Simulation summary

When an isolated sheet of Sb2Te2Se is calculated with PBE (remark: doubtful: it includes the strain energy of another functional's geometry), the alloy formation energy referenced to the corresponding Sb2Se3 and Sb2Te3 sheets is -5.093 meV atom⁻¹.
We ran HSE06@PBE on the (1 0 0) GaAl2Sb2As surface (Imm2, #44) (6.4 Å slab) and found that its calculated minimum direct band gap is 1.113 eV.
When the (100) surface of Ga2AlPAs2 (I-4m2) (7.9 Å film) is calculated with HSE06@PBE, the calculated E_gap is 1.75 eV.
When an isolated sheet of ordered W0.75Mo0.25S1.75Te0.25 (Cm, #8) (2L) is calculated with LDA, the calculated E_gap is 0.99 eV.
When an isolated sheet of ordered WS1.5Te0.5 (Pmn21, #31) (2L) is calculated with LDA (remark: doubtful), the conduction band minimum below the vacuum level is 5.32 eV.
When BeAlGaO4 (P21/m, #11) is calculated with PBE, the CBM effective mass is 0.41 m_0.
When an isolated sheet of SnPbSe2 is calculated with PBE, the calculated E_gap is 0.96 eV.
We ran AM05 on substitutional arsenic on the germanium site (As_Ge) (site 3 of 4) in ordered Sn0.125Si0.375Ge0.5 (P3m1, #156) (substitution level 1/16) and found that its N(E) within ~0.4 eV of EF is 0.129 states/eV per atom.